Calculated properties

Task: estimate the DFT-PBE result for Na2In3Sn2Pb (Pmmm).
Answer: total DOS at the Fermi energy 0.507 states/eV per atom

Q: What does DFT-r2SCAN give for TaCr2MoCN3 (P3m1)?
A: The total DOS at the Fermi energy is 0.376 states/eV per atom.

Task: estimate the GFN1-xTB (tight binding) result for Si<sub>4</sub>Ge<sub>3</sub>C (P-43m, no. 215) (uniaxial [111] strain of -1%).
Answer: total DOS at the Fermi energy 0.104 states/eV per atom, strain-induced change in total energy 0.912 meV/atom and σ (uniaxial, tension positive) -1.471 GPa

Q: What does DFT-PBE give for Sc2TiAlO6 (P4/mmm)?
A: The total DOS at the Fermi energy is 0.346 states/eV per atom.

Task: estimate the PBE+D3(BJ) result for ordered GaP<sub>0.5</sub>Sb<sub>0.5</sub> (R3m, no. 160).
Answer: total DOS at the Fermi energy 0.024 states/eV per atom

Task: estimate the DFT-PBEsol result for SrHfBi<sub>2</sub>Sb<sub>4</sub> (P4/mmm, no. 123) (remark: doubtful: the k-mesh, or the interpolation on it, may be too coarse).
Answer: total DOS at the Fermi energy 0.722 states/eV per atom

Task: estimate the DFT (LDA) result for AlW<sub>3</sub> (Fm-3m, no. 225).
Answer: total DOS at the Fermi energy 0.845 states/eV per atom

Q: What does DFT (LDA) give for Sn<sub>2</sub>Sb<sub>2</sub>O<sub>5</sub> (P-3m1, no. 164) (using the Ge<sub>2</sub>Sb<sub>2</sub>O<sub>5</sub> cell parameters)?
A: The total DOS at the Fermi energy is 0.126 states/eV per atom.